exchange reaction Al(C$_{2}$H$_{5}$)Cl$_{2}$(g) + Zn(C$_{2}$H$_{5}$)$_{2}$(g) → Al(C$_{2}$H$_{5}$)$_{2}$Cl(g) + Zn(C$_{2}$H$_{5}$)Cl(g) by collision-limit rate theory on PW6B95-D3(BJ)//ωB97X-D3(BJ) (remark: not checked against measurements; no saddle was found, and the real rate may be far lower) => log10 of an upper bound on the rate constant in cm³ molecule⁻¹ s⁻¹ (100 °C, high-pressure limit) -9.7, log10 of an upper bound on the rate constant in cm³ molecule⁻¹ s⁻¹ (200 °C, high-pressure limit) -9.7, log10 of an upper bound on the rate constant in cm³ molecule⁻¹ s⁻¹ (300 °C, high-pressure limit) -9.7, log10 of an upper bound on the rate constant in cm³ molecule⁻¹ s⁻¹ (400 °C, high-pressure limit) -9.8
SiGe (F-43m) at 6.25% Be occupancy of the Ge site (1.5×10²¹ Be atoms per cm³), ordered alloy phase, periodic dopants in the neutral charge state, undoped r2SCAN lattice vectors, spin-orbit effects omitted by LAK on r²SCAN geometries (remark: the same calculation in HSE06 missed its lab check) => optical effective mass of the holes 0.412 m_e, unscreened plasma energy 3.13 eV
Sb at a Σ = 13 (431)[-111] symmetric tilt GB in body-centred cubic Mo, substitutional at the most open Mo site, one solute per 1.01 nm² by r2SCAN meta-GGA (remark: this method missed its lab check) => segregation energy from a substitutional site in bulk Mo (negative if bound) -0.77 eV
rutile GeO2 [P42/mnm], Al on Ge's site next to Ga on Ge's site, in its lowest form at each charge by HSEsol (remark: not checked against measurements) => transition level above valence band (0/-1) 0.15 eV, pressure coefficient of the transition level's height above the valence band (0/-1) -5 meV/GPa, pressure coefficient of the transition level's depth below the conduction band (0/-1) 57 meV/GPa
Zr_Al near the a-ZrO$_{2}$/a-Al$_{2}$O$_{3}$ interface, 1.0 Å into the amorphous Al2O3 from interface 1, at a site bonded to 5 O, Fermi level at the VBM of amorphous ZrO2, against hcp Zr and fcc Al by HISS (remark: one site in one model; not converged with the cell's size; a hybrid's energy for a metal is a doubtful reference; not checked against measurements) => formation energy (charge -1) 5.60 eV
cubic Sc$_{2}$O$_{3}$ [Ia-3], Re-on-Sc substitution, substitutional site 8a, coordination number 6 with O ligands, mean bond length at the site 2.12 Å by r²SCAN with HSE06 band edges (remark: spin-orbit coupling matters here, and is left out; less sure for a partly filled d or f shell; an unsure finite-size correction; the host's gap may be too narrow) => transition level above valence band (+4/+3) 1.13 eV, transition level below conduction band (+4/+3) 4.56 eV
Zr monomer at a close-packed step on W(110) by RPBE => energy at the step's foot relative to the terrace -0.761 eV
bare Ru(0001), band of the rock of CH3 bonded to In (the higher in wavenumber of 2 such; one mode per cell) at the reacting site after the step InMe3 → InMe2* + Me*, 1.0 nm² cell by rev-vdW-DF2 (remark: such values missed their lab check in r2SCAN+rVV10; the product may have lower forms) => harmonic wavenumber 703 cm-1